First-principles data

compound; space group; case; functional; remark; result
indium disilicate; No. 227; H_{i} defect; a hydrogen-like model (on r2SCAN's band mass); a hydrogen-like estimate; "donor transition level below the conduction band minimum 0.01 eV; deepest defect energy level (above the VBM or below the CBM, whichever is closer) 0.01 eV"
Ba3Si4Te; No. 140; H_{i} defect; r2SCAN, against HSE06's band edges; -; "donor transition level below the conduction band minimum 0.15 eV; E_A − E_V 1.15 eV; deepest defect energy level (above the VBM or below the CBM, whichever is closer) 0.15 eV; ΔE_form(H_i, q = +1) at the VBM 0.13 eV"
PbPtTeO6; No. 163; N_{O} defect; r2SCAN, against HSE06's band edges; -; "donor transition level below the conduction band minimum 2.70 eV; deepest defect energy level (above the VBM or below the CBM, whichever is closer) 1.45 eV; dopant acceptor ionisation energy from the valence-band edge 1.73 eV"
Zn3BeTe4; No. 160; H_{i} defect; r2SCAN+rVV10, against HSE06's band edges; -; "donor transition level below the conduction band minimum 2.14 eV; ΔE_form(H_i, q = +1) at the VBM 1.36 eV"
Zn2I2BrCl; No. 36; Cr_{Zn} defect; r2SCAN+rVV10, against HSE06's band edges; relaxed again to a b axis 11% shorter than its try's; "donor transition level below the conduction band minimum 2.88 eV; E_A − E_V 2.17 eV; depth of the deepest chromium defect level 0.95 eV"
Bi3VO7; No. 2; H_{i} defect; r2SCAN, against HSE06's band edges; -; "donor transition level below the conduction band minimum 0.89 eV; deepest defect energy level (above the VBM or below the CBM, whichever is closer) 0.89 eV; E_A − E_V 2.94 eV; E_f(H_i⁺) at the VBM referenced to H2(g) -1.73 eV"
LiCuZnTe2; No. 115; H_{i} defect; r2SCAN, against HSE06's band edges; -; "donor transition level below the conduction band minimum 1.15 eV; E_A − E_V 0.61 eV; deepest defect energy level (above the VBM or below the CBM, whichever is closer) 0.61 eV; ΔE_form(H_i, q = +1) at the VBM 1.30 eV"
sodalite-type zinc selenide; -; As_{Se} defect; r2SCAN+rVV10, against HSE06's band edges; -; "donor transition level below the conduction band minimum 2.06 eV; dopant acceptor ionisation energy from the valence-band edge 0.88 eV; deepest defect energy level (above the VBM or below the CBM, whichever is closer) 0.88 eV"
ZnAl2GeN4; No. 121; Ni_{Ge} defect; r2SCAN, against HSE06's band edges; -; "donor transition level below the conduction band minimum 3.08 eV; depth of the deepest nickel defect level 1.75 eV; E_A − E_V 1.75 eV"
LiCu3SiTe2Se2; No. 62; H_{i} defect; r2SCAN, against HSE06's band edges; -; "donor transition level below the conduction band minimum 1.05 eV; E_A − E_V 0.31 eV; deepest defect energy level (above the VBM or below the CBM, whichever is closer) 0.31 eV; ΔE_form(H_i, q = +1) at the VBM 1.24 eV"
Hf3Ge2SiO12; No. 15; Cu_{i} defect; r2SCAN, against HSE06's band edges; -; "donor transition level below the conduction band minimum 1.53 eV; E_A − E_V 4.79 eV; deepest defect energy level (above the VBM or below the CBM, whichever is closer) 2.60 eV"
CuBe2InTe4; No. 82; H_{i} defect; r2SCAN+rVV10, against HSE06's band edges; -; "donor transition level below the conduction band minimum 0.86 eV; E_A − E_V 0.80 eV; deepest defect energy level (above the VBM or below the CBM, whichever is closer) 0.80 eV; ΔE_form(H_i, q = +1) at the VBM 1.24 eV"
Li2Ca2MgSn2Te6; No. 166; H_{i} defect; r2SCAN, against HSE06's band edges; -; "donor transition level below the conduction band minimum 1.04 eV; E_A − E_V 0.26 eV; deepest defect energy level (above the VBM or below the CBM, whichever is closer) 0.26 eV; ΔE_form(H_i, q = +1) at the VBM 1.61 eV"
lithium molybdate; No. 148; H_{i} defect; r2SCAN, against HSE06's band edges; -; "donor transition level below the conduction band minimum 1.75 eV; E_A − E_V 5.23 eV; deepest defect energy level (above the VBM or below the CBM, whichever is closer) 1.75 eV; E_f(H_i⁺) at the VBM referenced to H2(g) -2.28 eV"
tetragonal garnet calcium metagermanate; -; N_{O} defect; r2SCAN, against HSE06's band edges; -; "donor transition level below the conduction band minimum 2.98 eV; depth of the deepest nitrogen defect level 2.09 eV; E_A − E_V 2.48 eV"
LaOSe; No. 64; H_{i} defect; r2SCAN, against HSE06's band edges; -; "donor transition level below the conduction band minimum 0.88 eV; E_A − E_V 0.52 eV; deepest defect energy level (above the VBM or below the CBM, whichever is closer) 0.52 eV; ΔE_form(H_i, q = +1) at the VBM 1.40 eV"
Na2LiSb; No. 194; H_{i} defect; r2SCAN+rVV10, against HSE06's band edges; -; "donor transition level below the conduction band minimum 0.95 eV; E_A − E_V 0.41 eV; deepest defect energy level (above the VBM or below the CBM, whichever is closer) 0.41 eV; ΔE_form(H_i, q = +1) at the VBM 0.92 eV"
calcium ferrite-type magnesium aluminate; -; N_{O} defect; r2SCAN, against HSE06's band edges; -; "donor transition level below the conduction band minimum 6.05 eV; depth of the deepest nitrogen defect level 2.11 eV; E_A − E_V 2.11 eV"
La2YO3TeI; No. 129; H_{i} defect; r2SCAN+rVV10, against HSE06's band edges; -; "donor transition level below the conduction band minimum 1.61 eV; E_A − E_V 1.29 eV; deepest defect energy level (above the VBM or below the CBM, whichever is closer) 1.29 eV; ΔE_form(H_i, q = +1) at the VBM 0.53 eV"
Ga3BAs4; No. 31; H_{i} defect; r2SCAN, against HSE06's band edges; -; "donor transition level below the conduction band minimum 1.18 eV; E_A − E_V 0.25 eV; deepest defect energy level (above the VBM or below the CBM, whichever is closer) 0.25 eV; ΔE_form(H_i, q = +1) at the VBM 1.69 eV"
LaZnSbO; P4/nmm; interstitial H; r2SCAN, against HSE06's band edges; -; "donor transition level below the conduction band minimum 0.39 eV; deepest defect energy level (above the VBM or below the CBM, whichever is closer) 0.19 eV; E_A − E_V 0.19 eV; ΔE_form(H_i, q = +1) at the VBM 1.68 eV"
Sr2AuAs; No. 225; H_{i} defect; r2SCAN+rVV10, against HSE06's band edges; -; "donor transition level below the conduction band minimum 0.25 eV; E_A − E_V 0.57 eV; deepest defect energy level (above the VBM or below the CBM, whichever is closer) 0.25 eV; ΔE_form(H_i, q = +1) at the VBM 1.03 eV"
NiAl32Sb32; P-43m; interstitial H; r2SCAN, against HSE06's band edges; -; "donor transition level below the conduction band minimum 1.00 eV; E_A − E_V 0.61 eV; deepest defect energy level (above the VBM or below the CBM, whichever is closer) 0.61 eV; ΔE_form(H_i, q = +1) at the VBM 0.70 eV"
BaLaRhTiO6; P21/m; interstitial Na; r2SCAN, against HSE06's band edges; -; "donor transition level below the conduction band minimum 0.38 eV; deepest defect energy level (above the VBM or below the CBM, whichever is closer) 0.38 eV"
Be2SnSiSbAs3; No. 17; H_{i} defect; r2SCAN+rVV10, against HSE06's band edges; -; "donor transition level below the conduction band minimum 0.76 eV; E_A − E_V 0.31 eV; deepest defect energy level (above the VBM or below the CBM, whichever is closer) 0.31 eV; ΔE_form(H_i, q = +1) at the VBM 1.58 eV"
dimorphite (As4S3); Pnma; P on S's site; r2SCAN+rVV10, against HSE06's band edges; -; "donor transition level below the conduction band minimum 2.30 eV; dopant acceptor ionisation energy from the valence-band edge 1.25 eV; deepest defect energy level (above the VBM or below the CBM, whichever is closer) 1.25 eV"
Sc2Sn3Cl12; No. 6; In_{Sn} defect; r2SCAN+rVV10, against HSE06's band edges; -; "donor transition level below the conduction band minimum 1.70 eV; E_A − E_V 2.09 eV; deepest defect energy level (above the VBM or below the CBM, whichever is closer) 1.70 eV"
Ca12Ga11Si12AsN36; No. 1; B_{Si} defect; r2SCAN, against HSE06's band edges; -; "donor transition level below the conduction band minimum 2.09 eV; E_A − E_V 1.55 eV; deepest defect energy level (above the VBM or below the CBM, whichever is closer) 1.55 eV"
Li5ZnNbN4; No. 59; C_{N} defect; r2SCAN, against HSE06's band edges; -; "donor transition level below the conduction band minimum 2.98 eV; E_A − E_V 1.62 eV; deepest defect energy level (above the VBM or below the CBM, whichever is closer) 1.62 eV; peak position of the acceptor luminescence band 1.68 eV; classical capture barrier 1.30 eV"
ZnBe3Te4; No. 156; H_{i} defect; r2SCAN+rVV10, against HSE06's band edges; -; "donor transition level below the conduction band minimum 2.15 eV; E_A − E_V 0.44 eV; deepest defect energy level (above the VBM or below the CBM, whichever is closer) 0.44 eV; ΔE_form(H_i, q = +1) at the VBM 1.73 eV"
holmium oxyfluoride; No. 62; Na_{i} defect; r2SCAN, against HSE06's band edges; 4f levels left out; "donor transition level below the conduction band minimum 1.20 eV; deepest defect energy level (above the VBM or below the CBM, whichever is closer) 1.20 eV"
AlGeAsO6; No. 31; F_{i} defect; r2SCAN, against HSE06's band edges; -; "donor transition level below the conduction band minimum 1.49 eV; deepest defect energy level (above the VBM or below the CBM, whichever is closer) 1.49 eV; E_A − E_V 1.93 eV"